First-principles data

PBEsol + dilute-defect thermodynamics run on titanium trialuminide (Al3Ti) (space group I4/mmm, no. 139), off-stoichiometric, +0.2 at.% Ti, Strukturbericht D0_22 (remark: the same calculation in r2SCAN missed its lab check on diffusion in compounds; a lower path may exist) finished: effective diffusion activation energy parallel to c at 300 °C, divacancy mechanism, including formation and migration terms = 6.24 eV
r2SCAN + dilute-defect thermodynamics run on TiSi2 (space group Fddd), 0.2 at.% excess Ti, with a the shortest axis and c the longest (remark: this method missed its lab check on diffusion in compounds; a lower path may exist) finished: effective diffusion activation energy parallel to b at 300 °C, divacancy mechanism, including formation and migration terms = 6.90 eV